Crystal & System & Method & Remark & Binding energy Eb of the aluminum 2p3/2 level with respect to the vacuum level of the surface without adsorbates (calibrated to one measured line) [eV] \\
\hline
F-terminated amorphous Al2O3 (7.2 F nm⁻²) & surface Al atom (bonded to F and 3 O, and to F of the adsorbate; 1.3 Å below the adsorbate-free surface's top heavy atom) beside reacted XeF2 (split into Xe (with no bond to the surface) and 2 × F (on Al)), coverage 0.90 per nm² & HSE06 ΔSCF on r²SCAN+rVV10 geometries & its lab check passed, but had no case like this; one small patch, and a learned potential made the glass; the surface is metastable, as it has a lower form; its calibration, in a metal, may not carry over; other products may be lower & 81.60 \\